CrB-type YSi [Cmcm] | HSE06 | bulk modulus B 94 GPa
ZrCoNiZn [F222], -3% biaxial strain in the (110) plane | r2SCAN | longest Co bond length in the first coordination shell 2.599 Å | out-of-plane strain ε⊥ for the (110) orientation 4.628 %